Computed values

According to transition-state theory on ωB97M-V//r2SCAN+rVV10, the reaction MoOCl4 → MoOCl4* (with its Mo=O added across a bond of the surface's Si, which opens) on amorphous SiO₂ slab bearing 4.1 surface Si-CH₃ groups per nm² (1.45 nm² slab cell, gas phase at 10 Pa) (remark: r2SCAN+rVV10 missed its lab check on sticking probabilities; an unconfirmed saddle; may include the release of crowding strain; one patch of a glass that a learned potential made; the slab may have a lower form; with estimated vibrations) has a Arrhenius activation energy of the reaction from the adsorbed state (250 °C) of 1.58 eV, a log10 of the rate constant of the reaction from the adsorbed state in s⁻¹ (250 °C) of -2.5, a log10 of the reverse rate constant in s⁻¹ (250 °C) of 8.5 and a log10 of the forward rate per site in s⁻¹, ignoring the reverse reaction (250 °C) of -9.8.